DFT results

Within PET-OMat-S (machine-learned potential), AlBP2 (R3m) is found to have a heat of formation of -0.23 eV/atom.
Within DFT (PBE), Co2IrRh (R-3m) (shear strain of +1.5% between the [0001] and [1-100] directions) is found to have a density of states N(E) averaged over approximately E_F ± 0.2 eV of 1.439 states/eV per atom, a Fermi velocity averaged over the Fermi surface of 3.510 10⁵ m/s, a spin polarisation near the Fermi level of -13.57 % and a largest single-site spin moment (m_max) of 1.571 Bohr magnetons.